| compound | symmetry | system | functional | remark | result |
|---|---|---|---|---|---|
| a-InGaZnO$_{4}$ at a low density of 5.53 g/cm³ | - | O vacancy (charge +1; the missing O was bonded to 3 In and 1 Ga; nearest metals In at 1.8 Å, Ga at 2.0 Å, In at 2.5 Å, In at 2.6 Å and Zn at 3.2 Å) | HSE | not checked against measurements; a learned potential made the glass | energy relative to the mean of the two neighbouring charge states (positive if this form is never stable) 0.71 eV |
| amorphous HfO$_{2}$ with 6.7 OH per 100 Å² of surface | - | reaction [C2H5O]* + HfI4 → I* + [C2H5O]HfI3 at a full inhibitor layer of ethanol (bound by EtOH + OH* → C2H5O* + H2O; 5.9 per nm²), less one molecule per cell,, cell footprint 1.19 nm² | ωB97M-V//r2SCAN+rVV10 | not checked against measurements; a lower path may exist; from a constrained structure, not a true saddle; one patch of a glass that a learned potential made; the top may be a constrained point on the way into the layer | transition-state energy (relative to the separated reactants) -0.24 eV |
| (0001) surface of ruthenium with a quarter monolayer of oxygen in a (2×2) array of hcp hollows, following uptake of 15.9 chlorine atoms per square nanometer | - | simulation cell with a 1.01 nm² cross-section parallel to the surface | r2SCAN+rVV10 | a rebuilt layer, which a real surface needn't reach; from a provisional projection | mean ICOHP of the intact back bonds to O, Ru before the modification (surface Ru bonded to 1 Cl of the added atoms) -1.69 eV; mean ICOHP of the intact back bonds to O, Ru after the modification (surface Ru bonded to 1 Cl of the added atoms) -1.75 eV |
| α-cristobalite SiO$_{2}$(101) with a single-silanol density of 4.9 × 10^14 cm⁻² | - | etch step (*CH2)2(*O)SiF + HF(g) → (*CH2)(*O)SiF2 + *CH3 (HF breaking the Si-C back bond; CH2 in place of two of the site's O neighbours), simulation cell with a 1.63 nm² cross-section parallel to the surface | RPBE//r2SCAN+rVV10 | r2SCAN+rVV10 missed its lab check on barriers | activation barrier (from the adsorbed state) 2.30 eV; transition-state energy (relative to the separated reactants) 1.94 eV; reverse barrier 2.22 eV |
| CCCCC(a) → CCCC(a) + C(a) on the molybdenum (321) surface | - | - | r2SCAN+rVV10//rev-vdW-DF2 | the same calculation in rev-vdW-DF2 missed its lab check | activation barrier from the adsorbed reactant 0.75 eV |
| Cu (copper) | Fm-3m, #225 | substrate-free layer, 3.1 nm thick, parallel to the (111) plane, 15 atomic layers thick, top surface covered by an ordered hydrogen overlayer at 9 atoms nm⁻², T = 300 K, current ∥ [10-1] | PBEsol on rescaled r2SCAN geometries | not checked against measurements | ballistic conductance per width (Fermi level shifted by -0.2 eV) 33.0 G₀/nm; ballistic conductance per width (Fermi level shifted by -0.1 eV) 32.9 G₀/nm; ballistic conductance per width (Fermi level shifted by +0.1 eV) 32.5 G₀/nm; ballistic conductance per width (Fermi level shifted by +0.2 eV) 32.6 G₀/nm |